Calculated properties

With transition-state theory on optB88-vdW//r²SCAN+rVV10, we obtain for the reaction [C3H7O]* + HfCl4 → Cl* + [C3H7O]HfCl3* at a full inhibitor layer of isopropanol (bound by iPrOH → C3H7O* + ½ H2; 3.8 per nm²), less one molecule per cell, on bare Ru(0001) (1.57 nm² cell, gas at 10 Pa) (remark: not checked against measurements; a higher saddle may lie on the way; an unconfirmed saddle; the product can fall back, so it assumes a further step that takes 1 s; the separated products may be too high; with estimated vibrations) a log10 of the net rate per site in s⁻¹, ignoring competing reactions (150 °C) of -2.8, a log10 of the net rate per site in s⁻¹, ignoring competing reactions (250 °C) of -2.3 and a log10 of the net rate per site in s⁻¹, ignoring competing reactions (350 °C) of -1.9. Calculations on the reaction O-H* + Ru(tmm)(CO)3 → O-Ru(CO)3(tmm·H)* (Ru(tmm)(CO)3 = tricarbonyl(trimethylenemethane)ruthenium) at a full inhibitor layer of butyl(dimethylamino)dimethylsilane (bound by SiMe2(nBu)(NMe2) + H* → SiC6H15* + C2H7N; 2.1 per nm²), less one molecule per cell, on amorphous SiO2 with 4.1 OH per nm² (1.45 nm² cell, gas at 10 Pa) with transition-state theory on optB88-vdW//r²SCAN+rVV10 (remark: not checked against measurements; from a constrained structure, not a true saddle; one patch of a glass that a learned potential made; the product can fall back, so it assumes a further step that takes 1 s; the slab has a lower form; with estimated vibrations) yield a log10 of the net rate per site in s⁻¹, ignoring competing reactions (150 °C) of -5.9, a log10 of the net rate per site in s⁻¹, ignoring competing reactions (250 °C) of -7.0 and a log10 of the net rate per site in s⁻¹, ignoring competing reactions (350 °C) of -8.2. Calculations on the reaction O-[C2H5]* + MoO2Cl2 → O-MoO2Cl* + [C2H5]Cl at a full inhibitor layer of iodoethane (bound by EtI + H* → C2H5* + HI; 4.5 per nm²) on a-Al2O3 with an OH site density of 7.2 sites/nm² (supercell area 1.11 nm², p_gas = 10 Pa) with transition-state theory on optB88-vdW//r²SCAN+rVV10 (remark: not checked against measurements; from a constrained structure, not a true saddle; one patch of a glass that a learned potential made; the slab has a lower form; with estimated vibrations) yield a log10 of the net rate per site in s⁻¹, ignoring competing reactions (250 °C) of -5.1, a log10 of the net rate per site in s⁻¹, ignoring competing reactions (400 °C) of -4.2 and a log10 of the net rate per site in s⁻¹, ignoring competing reactions (550 °C) of -3.6. Calculations on the reaction [C4H9S]* + HfCl4 → Cl* + [C4H9S]HfCl3 at a full inhibitor layer of butanethiol (bound by BuSH + OH* → C4H9S* + H2O; 2.7 per nm²) on a-TiO2 with an OH site density of 4.1 sites/nm² (supercell area 1.46 nm², p_gas = 10 Pa) with transition-state theory on HSE06-D3(BJ)//r²SCAN+rVV10 (remark: not checked against measurements; in the adsorbed product the ligand only bridges to the surface; no saddle was found; one patch of a glass that a learned potential made; the product can fall back, so it assumes a further step that takes 1 s; the products lie above the transition state; with estimated vibrations) yield a log10 of the net rate per site in s⁻¹, ignoring competing reactions (150 °C) of -9.3, a log10 of the net rate per site in s⁻¹, ignoring competing reactions (250 °C) of -7.1 and a log10 of the net rate per site in s⁻¹, ignoring competing reactions (350 °C) of -3.0. Calculations on the reaction C2H3O2* + H2O → AcOH + OH* at a full inhibitor layer of acetic acid (bound by AcOH + NH2* → C2H3O2* + NH3; 4.3 per nm²) on amorphous Si3N4 with 4.3 NH2 and 4.3 NH per nm² (1.16 nm² cell, gas at 10 Pa) with transition-state theory on optB88-vdW//r²SCAN+rVV10 (remark: r2SCAN+rVV10 missed its lab check on layers' densities and losses; its edge-sharing tetrahedra may be unusually reactive; one patch of a glass that a learned potential made; the loss may only thin the layer; the saddle covers only part of the step; the slab has a lower form; the top comes before the co-reactant splits) yield a log10 of the net rate per site in s⁻¹, ignoring competing reactions (150 °C) of -4.5, a log10 of the net rate per site in s⁻¹, ignoring competing reactions (250 °C) of -3.7, a log10 of the net rate per site in s⁻¹, ignoring competing reactions (350 °C) of -3.1 and a log10 of the net rate per site in s⁻¹, ignoring competing reactions (450 °C) of -2.7. With transition-state theory on r²SCAN+rVV10, we obtain for the reaction AlEt3 → C6H14Al* + H* (by C-H scission; AlEt3 = triethylaluminium) at a full inhibitor layer of butanethiol (bound by BuSH → C4H9S* + ½ H2; 5.9 per nm²), less one molecule per cell, on bare Mo(110) slab (supercell area 1.54 nm², p_gas = 10 Pa) (remark: not checked against measurements; an unconfirmed saddle; assumes that the H is carried off; the inhibitors move aside, over an unknown barrier; the top may be a constrained point on the way into the layer; with estimated vibrations) a log10 of the net rate per site in s⁻¹, ignoring competing reactions (150 °C) of -14.9, a log10 of the net rate per site in s⁻¹, ignoring competing reactions (250 °C) of -12.6 and a log10 of the net rate per site in s⁻¹, ignoring competing reactions (350 °C) of -11.0. With transition-state theory on HSE06-D3(BJ)//r²SCAN+rVV10, we obtain for the reaction Ti(NMe2)4 → Ti(NMe2)3* + NMe2* (Ti(NMe2)4 = tetrakis(dimethylamido)titanium) on amorphous HfO2 with 6.7 OH per nm² (1.19 nm² cell, gas at 10 Pa) (remark: r2SCAN+rVV10 missed its lab check on sticking probabilities; a lower path may exist; includes a rearrangement of the surface; one patch of a glass that a learned potential made; the product can fall back, so it assumes a further step that takes 1 s; with estimated vibrations) a log10 of the net rate per site in s⁻¹, ignoring competing reactions (150 °C) of -10.6, a log10 of the net rate per site in s⁻¹, ignoring competing reactions (250 °C) of -11.7, a log10 of the net rate per site in s⁻¹, ignoring competing reactions (350 °C) of -12.9 and a log10 of the net rate per site in s⁻¹, ignoring competing reactions (450 °C) of -13.7. With transition-state theory on r²SCAN+rVV10, we obtain for the reaction Ru(tmm)(CO)3 → Ru(tmm)(CO)2* + CO* (Ru(tmm)(CO)3 = tricarbonyl(trimethylenemethane)ruthenium) at a full inhibitor layer of methanesulfonic acid (bound by MeSO3H → CH3SO3* + ½ H2; 5.4 per nm²), less one molecule per cell, on bare Cu(111) (1.48 nm² cell, gas at 10 Pa) (remark: not checked against measurements; from a constrained structure, not a true saddle; the inhibitors move aside, over an unknown barrier; the product can fall back, so it assumes a further step that takes 1 s; the reference layer relaxed to a lower form; with estimated vibrations) a log10 of the net rate per site in s⁻¹, ignoring competing reactions (150 °C) of -16.6, a log10 of the net rate per site in s⁻¹, ignoring competing reactions (250 °C) of -15.8 and a log10 of the net rate per site in s⁻¹, ignoring competing reactions (350 °C) of -15.3.